Simulation summary

Within r²SCAN+rVV10 with HSE06 band edges, Al$_4$C$_3$ (0001) (R$\bar{3}$m) grown on AgBr (100) (Fm$\bar{3}$m) is found to have a VBO (Al$_4$C$_3$ relative to AgBr) of 0.11 eV and a CBO (Al$_4$C$_3$ relative to AgBr) of 0.31 eV.